PBEsol predicts that a neutral Co-on-Pt antisite (Co_Pt) (site 2 of 5) in tetragonal Mo-Co-Pt compound MoCoPt₁₄ (space group P4/mmm) (32-site supercell, all Δμ = 0 relative to the elemental phases) has a defect formation energy of 0.31 eV.

SevenNet-0 (machine-learned potential) predicts that a Se atom occupying a Te lattice site (Se_Te) (5-fold site) in a sheet of InSbTe₂ (sublattice concentration 1/16) has a substitution energy of -0.34 eV.